When CaMgAg4Ga2 (space group R-3m, No. 166) is calculated with r²SCAN, the per-atom electron population of the occupied Ag(4d) states is 9.8, the silver 4d band centre (filled states only, Fermi level at zero) is -5.38 eV, the per-atom electron population of the occupied Ga(4s) states is 1.5, the gallium 4s band centre (filled states only, Fermi level at zero) is -6.34 eV, the per-atom electron population of the occupied Ga(4p) states is 3.0 and the gallium 4p band centre (filled states only, Fermi level at zero) is -2.66 eV.
When Ca2Ni3Pt (space group R-3m, No. 166) is calculated with r²SCAN, the saturation magnetization is 0.092 T and the spin polarisation at the Fermi level is -10 %.
When Ca3Ga2Sn2 (space group Immm) is calculated with r²SCAN, the lightness in the CIE L*a*b* color space is 74, the CIE a* is 0.00, the yellowness (b*) is -4 and the metric chroma C*ab is 4.
When cubic Laves phase ZrZn2 is calculated with r²SCAN, the K0 is 113 GPa.
When ZnMnIn2Br6 (space group P1, No. 1) is calculated with r2SCAN+U+rVV10, the per-atom electron population of the occupied Zn(3d) states is 10, the centroid of the occupied Zn 3d PDOS (E_VBM = 0) is -6.16 eV, the per-atom electron population of the occupied Mn(3d) states is 5.2, the centroid of the occupied Mn 3d PDOS (E_VBM = 0) is -3.33 eV, the per-atom electron population of the occupied In(5s) states is 1.9 and the centroid of the occupied In 5s PDOS (E_VBM = 0) is -2.03 eV.
We ran r2SCAN+rVV10 on CdZnTeSe (space group R3m) and found that its principal component of the electric field gradient at the tellurium site is 14.7 ×10²¹ V/m², its η of the EFG at Te is 0.00, its principal component of the electric field gradient at the selenium site is -5.04 ×10²¹ V/m² and its η of the EFG at Se is 0.00.
When dittmarite-type NH4NiPO4·H2O is calculated with r2SCAN+U+rVV10, the CB effective mass mn* within the layers is 43 mₑ, the conduction-band density-of-states effective mass is 21 mₑ, the effective DOS Nc (T = 300 K) is 2.4e+21 cm^-3, the spacing of the two lowest conduction bands in the spin channel of the CBM is 0.00 eV, the effective mass of holes is 16 mₑ and the hole mass mh along the layers is 11 mₑ.
When Sc3O (space group R-3c, No. 167) is calculated with r²SCAN (remark: metallic, and in good metals electrons carry most of the heat), the electronic thermal conductivity from the Wiedemann–Franz law at 300 K is 7.6 W m⁻¹ K⁻¹, the bulk-to-shear modulus ratio is 2.18, the longitudinal sound velocity is 6.51 km s⁻¹, the transverse sound velocity is 3.47 km s⁻¹, the mean sound speed is 3.88 km s⁻¹, the Debye temperature TD is 443 K and the theoretical minimum κL is 1.1 W m⁻¹ K⁻¹.
When La2RuIn (space group Amm2) is calculated with r²SCAN, the plasma energy ħω_p is 3.35 eV, the root-mean-square Fermi velocity is 4.21 ×10⁵ m/s, the ρλ is 19.2 ×10⁻¹⁶ Ω m², the lowest plasma frequency ωp is 2.44 eV, the largest intraband plasma frequency is 3.74 eV and the resistivity × MFP along the best axis is 15.2 ×10⁻¹⁶ Ω m².
We ran r²SCAN on Sc8As4PS3 (space group R-3m) and found that its average Bader charge of Sc is 1.67 e, its average Bader charge of As is -1.74 e, its average Bader charge of P is -1.86 e and its average Bader charge of S is -1.52 e.
We ran r2SCAN+U on Ba2NdCu2NbO8 (space group P4/mmm, No. 123) and found that its unsigned quadrupole coupling constant (QCC) of Cu is 67.8 MHz, its highest pure quadrupole resonance frequency of copper is 33.9 MHz, its principal component of the electric field gradient at the niobium site is -7.53 ×10²¹ V/m², its η of the EFG at Nb is 0.00, its unsigned quadrupole coupling constant (QCC) of Nb is 58.3 MHz and its highest pure quadrupole resonance frequency of niobium is 9.71 MHz.
We ran r²SCAN on FeNi5Al6 (space group Cmmm) and found that its K0 is 171 GPa.
We ran r²SCAN on LaAuZn2 (space group Cmcm, No. 63) and found that its plasma energy ħω_p is 3.92 eV, its root-mean-square Fermi velocity is 4.70 ×10⁵ m/s, its ρλ is 16.2 ×10⁻¹⁶ Ω m², its lowest plasma frequency ωp is 3.49 eV, its largest intraband plasma frequency is 4.43 eV and its resistivity × MFP along the best axis is 13.6 ×10⁻¹⁶ Ω m².
We ran r2SCAN+rVV10 on C6H10Cl2N2O (space group P-1, No. 2) and found that its m* of holes at 7° from the a-axis is 1.6 mₑ, its effective mass of holes at an angle of 19° to [1−10] is 3.4 mₑ and its mh* (13° from c*) is 6.8 mₑ.
We ran r²SCAN on Hf6MnZn5 (space group Immm) and found that its total magnetic moment per atom is 0.00 Bohr magnetons per atom.
When Nb6GaSn (space group Amm2, No. 38) is calculated with r²SCAN, the reflectance at a wavelength of 450 nm is 51 %, the reflectance at a wavelength of 550 nm is 55 %, the reflectance at a wavelength of 633 nm is 58 % and the reflectance at a wavelength of 650 nm is 59 %.
When SrLa2SnO (space group P4/mmm, No. 123) is calculated with r2SCAN+rVV10, the per-atom electron population of the occupied La(5d) states is 2.1, the lanthanum 5d band centre (filled states only, Fermi level at zero) is -2.17 eV, the per-atom electron population of the occupied La(4f) states is 0.2, the lanthanum 4f band centre (filled states only, Fermi level at zero) is -2.41 eV, the per-atom electron population of the occupied Sn(5s) states is 1.4 and the tin 5s band centre (filled states only, Fermi level at zero) is -7.42 eV.
When La4NiBi2 (space group I4/mmm, No. 139) is calculated with r2SCAN+rVV10, the computed band gap with SOC is 0.00 eV.
We ran r2SCAN+U on TiNb3O2Cl7 (space group C2/c, No. 15) and found that its per-atom electron population of the occupied Ti(3d) states is 2.2, its centroid of the occupied Ti 3d PDOS (E_VBM = 0) is -3.00 eV, its per-atom electron population of the occupied Nb(4d) states is 3.5, its centroid of the occupied Nb 4d PDOS (E_VBM = 0) is -2.67 eV, its per-atom electron population of the occupied O(2p) states is 4.8 and its centroid of the occupied O 2p PDOS (E_VBM = 0) is -5.07 eV.
When PdPtGa (space group Pnma, No. 62) is calculated with r²SCAN, the reflectance at a wavelength of 450 nm is 51 %, the reflectance at a wavelength of 550 nm is 60 %, the reflectance at a wavelength of 633 nm is 63 % and the reflectance at a wavelength of 650 nm is 64 %.
We ran r²SCAN on Pd3Au2Bi (space group Cmmm, No. 65) and found that its mean Bader basin volume V_Bader of Pd is 16.4 Å^3, its mean Bader basin volume V_Bader of Au is 18.5 Å^3 and its mean Bader basin volume V_Bader of Bi is 18.9 Å^3.
We ran r2SCAN+rVV10 on C10H16N4O2 (space group P-1, No. 2) and found that its electron band mass is 28.00 mₑ.
When ScHfN2 (space group P4/mmm, No. 123) is calculated with r²SCAN, the wavelength of the reflectance dip is 470 nm and the reflectance at the dip is 1 %.
We ran r²SCAN on TiCoCu (space group Cmcm) and found that its principal component of the electric field gradient at the titanium site is -1.70 ×10²¹ V/m², its η of the EFG at Ti is 0.96, its unsigned quadrupole coupling constant (QCC) of Ti is 10.1 MHz, its highest pure quadrupole resonance frequency of titanium is 1.96 MHz, its principal component of the electric field gradient at the cobalt site is 3.59 ×10²¹ V/m² and its η of the EFG at Co is 0.35.